Calculated properties

rock-salt MgSe (space group Fm-3m), -2% uniaxial strain along [111]
functional: HSE06 hybrid DFT
V/N: 20.1 Å3/atom

InB3AsPSb2 (space group P1, No. 1)
functional: PET-OMat-S (machine-learned potential)
bulk modulus B: 89 GPa

In2Hg2Cu2TeS5 (space group P1, No. 1)
functional: DFT (PBEsol)
speed of sound (shear waves, polycrystal): 1.857 km s⁻¹
θD from elastic constants: 216.8 K

SnZr2S5Se (space group P3m1, No. 156), at 1 GPa
functional: HSE06+D3(BJ)
V/N: 21.3 Å3/atom